Simulation summary

titanium aluminide (TiAl) [#123], cleavage fracture on (100) planes, L10 structure, cut between atomic planes 1.99 Å apart, with Ti and Al outermost on both sides | r2SCAN+rVV10 on r2SCAN geometries (remark: not checked against measurements; r2SCAN probably overstates the clean faces' magnetism) | ideal work of separation to form two surfaces relaxed with (1×1) periodicity 3.78 J m-2 | unrelaxed cleavage energy (total for both faces) 3.81 J m-2 | critical stress σ_c for rigid cleavage, estimated at the r²SCAN peak-stress opening 23.2 GPa
bismuth oxyselenide (Bi₂O₂Se) [#139], cleavage fracture on (101) planes, anti-ThCr2Si2-type structure, cut between atomic planes 1.10 Å apart, with Bi outermost on both sides | DFT-r2SCAN (remark: not checked against measurements) | ideal work of separation to form two surfaces relaxed with (1×1) periodicity 0.938 J m-2 | unrelaxed cleavage energy (total for both faces) 1.707 J m-2 | maximum traction under rigid separation 10.3 GPa | separation δ at maximum traction 0.6 Å | unrelaxed work of separation per bond broken 0.30 eV